DFT results

Formula & Symmetry & Method & La 5d orbital occupancy per atom & Occupied La 5d band center relative to the Fermi level [eV] & La 4f orbital occupancy per atom & Occupied La 4f band center relative to the Fermi level [eV] & Ir 5d orbital occupancy per atom & Occupied Ir 5d band center relative to the Fermi level [eV] \\
\hline
tetragonal Sn$_4$Ir$_3$MgLa$_2$ & P$\bar{4}$m2 & r2SCAN & 2.1 & -2.26 & 0.2 & -1.63 & 8.2 & -2.38 \\